We ran HSE06 on the Al-H pair ($\mathrm{Al_{Hf}}$–$\mathrm{H_{i}}$) in ferroelectric orthorhombic HfO$_{2}$ (charge -1, spin 1/2, about C1 symmetry, nucleus: O with 1 H at 0.98 Å, 1 Al at 1.95 Å and 2 Hf at 2.37 to 2.40 Å, 2.37 Å from the atom with the most spin) (remark: this charge is never the stable one; the electron may be partly the host's own) and found that its l = 1 component of the spin population in the atom's PAW sphere is 0.003 electrons.
When the etch step (*Ge)Ge(OH)3 + H2O(g) → *GeH + Ge(OH)4(g) (H2O breaking the last Ge-Ge back bond; once the site has reacted with 2 H2O) on (2×1)-reconstructed Ge(100) surface with each dimer atom capped by a single H (1.28 nm² cell) is calculated with RPBE//r²SCAN+rVV10 (remark: r2SCAN+rVV10 missed its lab check on barriers; may include the relief of strain in an etched pit), the energy barrier for the back reaction from the adsorbed product complex is 1.50 eV.
We ran r²SCAN+rVV10 on the reaction Si-C + H2 → Si-H + H-C of one molecule with one Si-C bond in hydrogenated amorphous silicon carbonitride (SiCN:H) with 21% H (modelled as Si46N32C26H28) (at one 1.96 Å bond picked as typical, with the attacked Si bonded to 3 N and 1 C, and the leaving C to 4 Si at angles of 111°, 122° and 127° to the bond, before the molecule comes) (remark: the glass is a bond-switching model) and found that its atoms-in-molecules (AIM) charge on the Si undergoing attack is 2.93 e and its net Bader charge on the departing C is -2.66 e.
When the Nb-Si pair ($\mathrm{Nb_{Zr}}$–$\mathrm{Si_{Zr}}$) in monoclinic ZrO$_{2}$ (in its lowest form at each charge) is calculated with HSE06 (remark: not checked against measurements), the V$_{rel}$ (q = 0) is -1.8 Å³.
We ran HSE06 on the Al-C pair ($\mathrm{Al_{Si}}$–$\mathrm{C_{Si}}$) in 4H-SiC (P6$_{3}$mc) (in its lowest form at each charge) (remark: not checked against measurements) and found that its V$_{rel}$ (q = 0) is -6.3 Å³, its dE_f/dε for biaxial strain in the (001) plane, tension positive, q = 0 is 174 meV/%, its strain derivative of the defect formation energy for uniaxial stress along [100] (tensile strain positive), charge state 0, minimum over defect orientations is 51 meV/% and its strain derivative of the defect formation energy for uniaxial stress along [100] (tensile strain positive), charge state 0, maximum over defect orientations is 101 meV/%.
We ran HSE06 on Co on the Al site in wurtzite AlN (charge -2, spin 1, about C1 symmetry, nucleus: Co with 4 N at 2.06 to 2.14 Å, part of the defect and with the most spin) and found that its Voronoi atomic spin population ρ is 1.943 electrons, its integrated s spin density inside the atomic PAW sphere is 0.010 electrons, its l = 1 component of the spin population in the atom's PAW sphere is 0.031 electrons and its d-orbital spin population in the atom's PAW sphere is 1.872 electrons.
We ran PBEsol ΔSCF on HSE06+D3(BJ) geometries on an O atom (bonded to 3 Hf at 1.98 to 2.18 Å; 5.1 Å from the defect's centre; 3.3 Å into the amorphous HfO2 from the interface) at a Se vacancy with added 2 F (charge -1; spin moment 1 μB; 1.3 Å into the monolayer WSe2 from the interface) in a stack of single-layer WSe$_{2}$ with an amorphous HfO$_{2}$ overlayer (remark: atoms' shifts narrowly missed their lab check; one small model of the interface; the mean of any spin-split line) and found that its O 1s CLS vs. the same atom with the defect absent is -0.64 eV.
We ran RPBE at r²SCAN's lattice on P on N's site next to interstitial Ga in wurtzite GaN (P63mc) (charge +1, C1 symmetry, local vibrational mode: the 3rd highest of 4 found about its light atoms, in a phonon gap) (remark: its lab check passed, but had no case like this) and found that its harmonic frequency is 404 cm⁻¹.
When a Zn atom (bonded to 4 O; 3.85 Å from the defect) at interstitial H (charge -1; as a hydroxyl; nearest metals In at 2.5 Å, In at 2.6 Å, In at 2.8 Å, In at 2.9 Å and In at 3.3 Å) in amorphous In-Zn oxide (In:Zn = 1:2) is calculated with r2SCAN (remark: such values missed their lab check; a learned potential made the glass; metals trap two of the electrons, and in HSE06 such forms are almost never as stable as charge +1; includes a lasting rearrangement of the glass), the C_Q (e²qQ/h) of ⁶⁷Zn is 23.2 MHz and the asymmetry parameter of the nuclear quadrupole interaction is 0.17.
When Si on In's site next to a vacancy of O in bixbyite In2O3 (Ia-3) (charge +3, C1 symmetry, local vibrational mode: the 2nd highest of 4) is calculated with HSE06 at r²SCAN's lattice (remark: its lab check passed, but had no case like this), the harmonic frequency is 825 cm⁻¹.
We ran RPBE//rev-vdW-DF2 on Co(CO)$_{3}$(NO)(ads) → Co(CO)$_{3}$(ads) + NO(ads) on CoAl(110) (Al/Co termination, Al precoverage 14.3 nm⁻²) (0.91 nm² cell) (remark: the surface itself rearranges; only an estimate, as no saddle converged) and found that its E$_{a}$,app (from the gas-phase reactant) is -0.99 eV.
We ran r²SCAN ΔSCF on r²SCAN+rVV10 geometries on a C atom (in C4F5; bonded to 2 F and C; C-F 1.30 to 1.31 Å, C-C 1.34 Å) of reacted hexafluorobutadiene (split into C4F5 (on Si) and F (on Si)) on (2×1)-reconstructed Si(100) surface with each dimer atom capped by one F (coverage 0.85 per nm²) (remark: not checked against measurements; other products may be lower) and found that its initial-state contribution to the C 1s core-level shift relative to C bonded to 2 F and C in gas-phase C$_{4}$F$_{6}$ is 1.16 eV.